Q: What does DFT-PBEsol give for tetragonal ordered AgI₀.₂₅Cl₀.₂₅Br₀.₅ [I4̄]?
A: The mh* (harmonic average over directions) is 0.490 mₑ, the polycrystalline shear modulus in the Voigt-Reuss-Hill approximation is 4.17 GPa, the Young's modulus (Voigt–Reuss–Hill average) is 12.04 GPa, the elastic stiffness constant C11 is 39.26 GPa and the elastic stiffness constant C12 is 35.11 GPa.

Task: estimate the hybrid DFT (HSE06) result for monoclinic NiPtAg₂O₄ [P2/m].
Answer: lowest q = 0 optical phonon frequency ν_opt (minus sign if imaginary) 25.61 cm⁻¹

Q: What does DFT (r2SCAN) give for hexagonal SrCu₂Al₃ [P6/mmm] (at the lattice parameters of SrAg₂Al₃)?
A: The mean NN distance is 2.825 Å and the mean bond length between the Cu site and its 6 nearest neighbours is 2.741 Å.

Task: estimate the hybrid DFT (HSE06) result for trigonal CaMgO₂ [P3₁21].
Answer: formation energy per atom -2.71 eV per atom

Q: What does DFT (LDA) give for rhombohedral CsKS [R3̄m]?
A: The atomic volume is 36.0 Å³/atom.

Task: estimate the PET-MAD-S 1.6 (machine-learned potential) result for orthorhombic Rb₂NbSeBr₃Cl₂ [Fmm2].
Answer: atomic volume 31.3 Å³/atom

Task: estimate the EAM (force field) result for trigonal Pt₃Ag₂Cu [P3̄m1].
Answer: polycrystalline shear modulus in the Voigt-Reuss-Hill approximation 53.60 GPa, Young's modulus (Voigt–Reuss–Hill average) 146.5 GPa, elastic stiffness constant C11 327.6 GPa, elastic stiffness constant C12 181.7 GPa, elastic stiffness constant C13 127.9 GPa and elastic stiffness constant C33 200.9 GPa

Task: estimate the DD-r2SCANH result for tetragonal Mg₃BN₃ [P4/mmm] (+2.4% uniaxial strain parallel to [001]).
Answer: calculated minimum direct energy gap 2.408 eV